Calculated properties

According to harmonic transition-state theory on optB88-vdW//rev-vdW-DF2, HCl(ads) → Cl(ads) + H(ads) on Ir(111) with 6.8 Cl atoms per nm² preadsorbed (slab cell with a surface area of 1.03 nm²) (remark: the same calculation in rev-vdW-DF2 missed its lab check on clean surfaces' barriers) has a log₁₀(k_−1/s⁻¹), reverse step, per site with θ = 1 for each reacting adsorbate, T = 300 °C of 5.5. According to ωB97M-V//r²SCAN+rVV10, the reaction Hf* + F* + H2(g) → HfH* + HF(g) at a top Hf atom (originally bonded to 5 F and 1 O) on amorphous HfO2 with 6.7 F/nm² (1.19 nm² slab cell) (remark: not checked against measurements; one patch of a glass that a learned potential made; the surface is metastable, as it has a lower form) has a reaction energy of the ligand's uptake of 2.05 eV. At the DD-PBE0 level, a-InGaZnO (In:Ga:Zn = 2:3:1) with one O atom replaced by F (where the removed O had bonds to Ga (1.86 Å), Zn (2.05 Å) and In (2.10 and 2.30 Å)) (remark: a learned potential made the glass; not checked against measurements; one site in one model) shows a reaction energy ΔE for V_O (charge 0) + ½F2 → filled site (charge +1) with EF at the conduction band minimum (negative if favourable) of -3.62 eV and a reaction energy ΔE for V_O (charge +2) + ½F2 → filled site (charge +1) with EF at the conduction band minimum (negative if favourable) of -3.80 eV. At the B2GP-PLYP-D3(BJ)//ωB97X-D3(BJ) level, the gas-phase ion-pair formation e⁻ + GaCl3(CO) → GaCl2(CO)⁺ + Cl⁻ + e⁻ (remark: not checked against measurements) shows a thermodynamic threshold energy at 0 K of 8.18 eV. According to r²SCAN+rVV10, one Ir atom on free-standing monolayer 1H-MoS2 with one Mo vacancy (remark: not checked against measurements; the atom falls into the opening, which then holds it; a hop in from further out wasn't calculated; leaving the opening costs more) has an activation energy for penetration of the sheet from the site where it lands of 0.00 eV. At the PBEsol on HSE06 geometries level, a N interstitial defect (N_i) in zinc-blende GaAs (charge 0, spin 1/2, about C2v symmetry, nucleus: Ga with 4 As at 2.41 to 2.44 Å, 2.41 Å from the atom with the most spin, mean of 2 alike) shows an integrated spin magnetization in the atom's Voronoi volume of 0.009 electrons. At the PBEsol on rescaled r²SCAN geometries level, a free-standing (110) nanofilm (thickness 2.95 nm) of RuAl (space group Pm-3m) (14 atomic planes, ordered array of 7.9 F adatoms per nm² on the upper surface) (remark: this method missed its lab check on elements' work functions) shows an electron work function W, mean of the top and bottom sides of 4.95 eV. According to HSE06, F on O's site in amorphous InGaZnO4 of low density (5.53 g/cm³) (at an O site originally bonded to Zn at 1.82 Å, Ga at 1.90 Å, In at 2.21 Å, In at 2.49 Å) (remark: a learned potential made the glass; not checked against measurements; one site in one model; includes a lasting rearrangement of the glass) has a (+/-) charge transition level below the CBM of -0.41 eV. According to ωB97X-D3(BJ), gaseous SiF2(NMe2)⁺ (singlet, cation of: (dimethylamido)difluorosilicon) has a Si Hirshfeld charge of 0.90 e, a per-atom F Hirshfeld charge of -0.09 e and a net charge on the dimethylamino ligand from Hirshfeld population analysis of 0.28 e. At the LDA level, perovskite SrHfO3 with 1 Hf replaced by Sc and 1 O by F in a supercell of 8 formula units (stress-free P1 cell, most stable ordering found, pseudocubic frame with a ≤ b ≤ c, single-domain state at 0 K, strain held fixed) (remark: the same calculation in r2SCAN+rVV10 missed its lab check) shows a Tr(ε_static)/3 of 25.7, a static εr (E ∥ a) of 27.1, a total (electronic + ionic) dielectric constant along b of 25.0 and a zero-frequency relative permittivity for E ∥ c of 25.0. According to r²SCAN (VASP), substitutional Sb solute on the P site at a coherent (111) twin boundary in GaP (space group F-43m) (rotational twin, defect charge q = 0) has a QTAIM charge of Sb in the site adjacent to the fault plane of -0.4 e, a d_min(Sb–Ga) at the site closest to the fault plane of 2.557 Å, a distance of the Sb atom from its nominal position when occupying the site nearest the fault plane of 0.00 Å, an antimony Bader net charge away from the fault (bulk-like site) of -0.4 e, a smallest antimony–gallium separation well away from the fault of 2.556 Å and an off-site shift Δr(Sb) at a site remote from the fault of 0.00 Å. At the r²SCAN ΔSCF level, an In atom (with a share of the trapped electrons; neighbours O at 2.12, 2.14, 2.20 and 2.63 Å; nearest metal In at 2.69 Å; 2.9 Å from the defect) at interstitial H (charge -1; as a hydroxyl; nearest metals In at 2.4 Å, In at 2.4 Å, In at 2.5 Å, In at 2.9 Å and Ga at 3.0 Å) in amorphous In-Ga-Zn oxide (In:Ga:Zn = 4:1:1) (remark: not checked against measurements; a learned potential made the glass; metals trap two of the electrons, and in HSE06 such forms are almost never as stable as charge +1; includes a lasting rearrangement of the glass; without the cell's charged background, about 0.2 eV higher per unit of positive charge) shows an In 3d XPS binding energy shift vs. the mean over In atoms in the defect-free film of 0.17 eV. According to HSE06-D3(BJ)//r²SCAN+rVV10, the reaction C2H5O* + H* → EtOH at a full inhibitor layer of ethanol (bound by EtOH + OH* → C2H5O* + H2O; 3.4 per nm²) on amorphous SiO2 with 4.1 OH per 100 Å² of surface (in-plane cell area 1.45 nm²) (remark: r2SCAN+rVV10 missed its lab check on layers' densities and losses; a lower path may exist; one patch of a glass that a learned potential made; the products lie above the transition state; the slab has a lower form) has an energy barrier of 1.62 eV. At the r²SCAN level, a freestanding nanowire (growth direction [100], diameter 0.62 nm) of Mo (space group Im-3m) (6 atoms in one repeat length) shows a fractional coordination loss 1 − ⟨Z⟩/Z_bulk of the ideal cut (neighbors within 3.28 Å) of 43 % and an undercoordinated atom fraction (as cut, before relaxation) of 100 %. At the r²SCAN+SOC + Boltzmann transport with a constant mean free path level, ZrCuSi (space group Pnma) (structure optimized with r2SCAN, axes chosen so that c > a > b) (remark: the same calculation in r2SCAN missed its lab check) shows a low-field Hall coefficient R0 for H ∥ a at T = 295 K of 3.82 ×10⁻¹⁰ m³/C, an ordinary Hall coefficient for B ∥ b and ωcτ ≪ 1 at 295 K (RH < 0 for electrons) of 3.91 ×10⁻¹⁰ m³/C, a low-field ordinary Hall coeff. (295 K, B ∥ c, n-type negative) of 1.04 ×10⁻¹⁰ m³/C and a 295 K ordinary Hall coeff. (low field, avg. over directions, − for electrons, + for holes) of 2.92 ×10⁻¹⁰ m³/C. According to HSE06, substitutional Pd on the Al site (PdAl) in alpha-Al2O3 (space group R-3c) (total spin moment of 2 μB in the -1 charge state and 1 μB in the -2 charge state) (remark: from an extrapolated curve; such barriers missed their lab check, and real ones can be far lower) has an Eb,n (classical, CC diagram, q = -1 before capture) of 0.14 eV.